Calculated properties

## splitting of Ga(OH)F(H<sub>2</sub>O)-OGa(OH)<sub>2</sub>(H<sub>2</sub>O) (Ga<sub>2</sub>O<sub>3</sub> model cluster) at the Ga–O bond by H<sub>2</sub>O<sub>2</sub> (its O–O bond remaining unbroken) under aqueous conditions, 3 further explicit waters, etchant at 1 mol/L, a path on which the metal first binds the new group
PBE0-D3(BJ)/SMD//B3LYP-D4 results
remark: this method missed its lab check; the metal has fewer neighbors than in many solids, so may react far more easily than its film; the metal may hold too few waters; ωB97M-V's barriers on metals are below measured ones; forms with a further bridge, which can be much lower, were left out
Gibbs free energy barrier at 25 °C (largest rise from the reactants or any preceding minimum): 45.9 kJ/mol
log10(k<sub>Eyring</sub>/s⁻¹) per bond at 25 °C with 1 mol/L etchant: 4.8

## aqueous hydrolysis of the silicon model compound SiH<sub>2</sub>(OH)-SiH<sub>2</sub>SiH<sub>3</sub> at the Si-Si bond, 3 further explicit waters, in pure water, direct path with no adduct
r2SCAN-D4/SMD//B3LYP-D4 results
remark: this method missed its lab check
Gibbs free energy barrier at 25 °C (largest rise from the reactants or any preceding minimum): 89.2 kJ/mol
per-bond log10 TST rate (rate in s⁻¹) in water alone at T = 25 °C: -2.8

## reaction in water of the HF<sub>2</sub>⁻ anion with the silicon nitride model compound Si(NH<sub>2</sub>)<sub>3</sub>-N(SiH<sub>3</sub>)<sub>2</sub> to break the Si–N bond, 3 further explicit waters, etchant at 1 mol/L, an alternative to the lowest path found, associative path
ωB97M-V/C-PCM//B3LYP-D4 results
remark: this method missed its lab check; ωB97M-V's Si-N barriers are far below those from measured etch rates
Gibbs free energy barrier at 25 °C (largest rise from the reactants or any preceding minimum): 84.9 kJ/mol

## the aqueous oxidation of the Si-Si bond of Si(OH)3-SiH3 (a cluster model of silicon) by HOCl, 3 further explicit waters, etchant at 1 mol/L, one-step oxidation
PBE0-D3(BJ)/SMD//B3LYP-D4 results
remark: this method missed its lab check
Gibbs free energy barrier at 25 °C (largest rise from the reactants or any preceding minimum): 71.1 kJ/mol
log10(k<sub>Eyring</sub>/s⁻¹) per bond at 25 °C with 1 mol/L etchant: 0.3

## wet-etch step in which aqueous Cl⁻ breaks the Zr-O bond of the ZrO<sub>2</sub> cluster model Zr(OH)<sub>3</sub>-OZr(OH)<sub>3</sub>, 3 further explicit waters, etchant at 1 mol/L, a path on which the metal first binds the new group
ωB97M-V/SMD//B3LYP-D4 results
remark: this method missed its lab check; the metal has fewer neighbors than in many solids, so may react far more easily than its film; the metal may hold too few waters; ωB97M-V's barriers on metals are below measured ones; forms with a further bridge, which can be much lower, were left out
Gibbs free energy barrier at 25 °C (largest rise from the reactants or any preceding minimum): 54.0 kJ/mol
log10(k<sub>Eyring</sub>/s⁻¹) per bond at 25 °C with 1 mol/L etchant: 3.3

## the aqueous cleavage of the Ge-O bond of Ge(OH)3-OGe(OH)3 (a cluster model of GeO2) by H2PO4⁻, 3 further explicit waters, etchant at 1 mol/L, an alternative to the lowest path found, associative path
LC-ωPBE-D3(BJ)/SMD//B3LYP-D4 results
remark: this method missed its lab check
Gibbs free energy barrier at 25 °C (largest rise from the reactants or any preceding minimum): 40.6 kJ/mol

## wet-etch step in which aqueous F⁻ breaks the Hf-O bond of the HfO<sub>2</sub> cluster model Hf(OH)<sub>3</sub>-OHf(OH)<sub>3</sub>, no further explicit waters, etchant at 1 mol/L, an alternative to the lowest path found, a path on which the metal first binds the new group
ωB97M-V/C-PCM//B3LYP-D4 results
remark: this method missed its lab check; the metal has fewer neighbors than in many solids, so may react far more easily than its film; the metal may hold too few waters; with so few waters the separated reactants lie too high, so the etchant seems too reactive; ωB97M-V's barriers on metals are below measured ones; forms with a further bridge, which can be much lower, were left out
Gibbs free energy barrier at 25 °C (largest rise from the reactants or any preceding minimum): 135.0 kJ/mol

## the aqueous cleavage of the Si-Ge bond of Si(SiH3)2(OH)-GeH3 (a cluster model of SiGe) by OH⁻, 3 further explicit waters, etchant at 1 mol/L, direct path with no adduct
PBE0-D3(BJ)/SMD//B3LYP-D4 results
remark: this method missed its lab check; ωB97M-V's barriers for Ge and SiGe are far above those from measured etch rates
Gibbs free energy barrier at 25 °C (largest rise from the reactants or any preceding minimum): 64.4 kJ/mol
log10(k<sub>Eyring</sub>/s⁻¹) per bond at 25 °C with 1 mol/L etchant: 1.5

## Si–O bond cleavage by aqueous OH⁻ in the low-k organosilicate cluster model Si(OSiH<sub>3</sub>)(CH<sub>3</sub>)<sub>2</sub>-OSiH<sub>3</sub>, 3 further explicit waters, etchant at 1 mol/L, associative path
ωB97M-V/SMD//B3LYP-D4 results
remark: this method missed its lab check
Gibbs free energy barrier at 25 °C (largest rise from the reactants or any preceding minimum): 63.1 kJ/mol
log10(k<sub>Eyring</sub>/s⁻¹) per bond at 25 °C with 1 mol/L etchant: 1.7
log k<sub>2</sub> (Eyring, per bond, k<sub>2</sub> in M⁻¹ s⁻¹, 25 °C, infinite dilution): 1.7

## the aqueous cleavage of the Si-N bond of Si(NH2)2(OH)-NHSiH3 (a cluster model of silicon nitride) by water, 3 further explicit waters, in pure water, associative path
LC-ωPBE-D3(BJ)/SMD//B3LYP-D4 results
remark: this method missed its lab check; ωB97M-V's Si-N barriers are far below those from measured etch rates
Gibbs free energy barrier at 25 °C (largest rise from the reactants or any preceding minimum): 58.1 kJ/mol
per-bond log10 TST rate (rate in s⁻¹) in water alone at T = 25 °C: 2.6

## the aqueous cleavage of the Si-O bond of Si(OSiH3)F2-OSiH3 (a cluster model of SiO2) by HF with HCl, 3 further explicit waters, etchant at 1 mol/L, its parts already together, associative path
ωB97M-V/SMD//B3LYP-D4 results
remark: this method missed its lab check
Gibbs free energy barrier at 25 °C (largest rise from the reactants or any preceding minimum): 47.4 kJ/mol
decadic logarithm of the Eyring–Polanyi rate per bond in s⁻¹ at 25 °C with the pre-formed etchant complex at 1 mol dm⁻³: 4.5

## oxidative attack of HO<sub>2</sub>⁻ on the Si–Si bond of the SiH(SiH<sub>3</sub>)F–SiH<sub>3</sub> cluster model of Si in water, 3 further explicit waters, etchant at 1 mol/L, multistep oxidation
r2SCAN-D4/SMD//B3LYP-D4 results
remark: this method missed its lab check; rough, as its top isn't a saddle
Δ‡G at 25 °C (greatest increase from the reactants or any preceding local minimum, counting those off the path): 31.3 kJ/mol
log10(k<sub>Eyring</sub>/s⁻¹) per bond at 25 °C with 1 mol/L etchant: 7.3

## Si-C cleavage by HF<sub>2</sub>⁻(aq) in Si(CH<sub>2</sub>SiH<sub>3</sub>)F<sub>2</sub>-CH<sub>2</sub>SiH<sub>3</sub> (cluster model for SiC or SiCO), 3 further explicit waters, etchant at 1 mol/L, associative path
ωB97M-V/C-PCM//B3LYP-D4 results
remark: this method missed its lab check
Gibbs free energy barrier at 25 °C (largest rise from the reactants or any preceding minimum): 148.2 kJ/mol
log10(k<sub>Eyring</sub>/s⁻¹) per bond at 25 °C with 1 mol/L etchant: -13.2

## aqueous oxidation of the Ge-Ge bond of GeH2(GeH3)-GeH3 (a cluster model of germanium) by peracetic acid with HF, 3 further explicit waters, etchant at 1 mol/L, its parts already together, one-step oxidation
ωB97M-V/C-PCM//B3LYP-D4 results
remark: this method missed its lab check; B3LYP-D4 and ωB97M-V disagree, so the saddle may be misplaced; probably too high, as this functional overestimates saddles with a long O-O bond; ωB97M-V's barriers for Ge and SiGe are far above those from measured etch rates
Gibbs free energy barrier at 25 °C (largest rise from the reactants or any preceding minimum): 164.7 kJ/mol
decadic logarithm of the Eyring–Polanyi rate per bond in s⁻¹ at 25 °C with the pre-formed etchant complex at 1 mol dm⁻³: -16.1

## the aqueous oxidation of the Ga-As bond of Ga(OH)2(H2O)-AsH2 (a cluster model of GaAs) by H2O2 with H3O⁺, 3 further explicit waters, etchant at 1 mol/L, its parts already together, multistep oxidation
ωB97M-V/SMD//B3LYP-D4 results
remark: this method missed its lab check; B3LYP-D4 and ωB97M-V disagree, so the saddle may be misplaced; probably too high, as this functional overestimates saddles with a long O-O bond; the metal has fewer neighbors than in many solids, so may react far more easily than its film; the metal may hold too few waters; ωB97M-V's barriers on metals are below measured ones
Gibbs free energy barrier at 25 °C (largest rise from the reactants or any preceding minimum): 121.3 kJ/mol
decadic logarithm of the Eyring–Polanyi rate per bond in s⁻¹ at 25 °C with the pre-formed etchant complex at 1 mol dm⁻³: -8.5

## aqueous reaction Si(NH<sub>2</sub>)<sub>2</sub>F-NH<sub>2</sub> + HF + H<sub>3</sub>O⁺ (Si–N cleavage, silicon nitride cluster model), 3 further explicit waters, etchant at 1 mol/L, its parts already together, an alternative to the lowest path found, associative path
LC-ωPBE-D3(BJ)/SMD//B3LYP-D4 results
remark: this method missed its lab check; ωB97M-V's Si-N barriers are far below those from measured etch rates
Gibbs free energy barrier at 25 °C (largest rise from the reactants or any preceding minimum): 60.5 kJ/mol